First-principles data

ωB97M-V/SMD//B3LYP-D4 run on aqueous cleavage of the Si-Sb bond of SiH2(OH)-SbH2 (a cluster model of antimony-doped silicon) by water (helped by NH3), microsolvated by 3 extra waters, 1 mol/L etchant, associative route (remark: this method missed its lab check) finished: electronic energy ΔE of the product complex referenced to the free reactants = -103.5 kJ mol⁻¹
DD-RSH-CAM run on WO3 in P21/c, interstitial Ag (remark: this charge state isn't settled) finished: minimum Ag–O interatomic distance in charge state +3 = 2.14 Å, minimum Ag–O interatomic distance in charge state +2 = 2.39 Å, minimum Ag–O interatomic distance in charge state +1 = 2.42 Å